First-principles data

InGa2ScN4 (space group P-42m) by GFN1-xTB (tight binding) => average volume per atom 11.9 Å³ per atom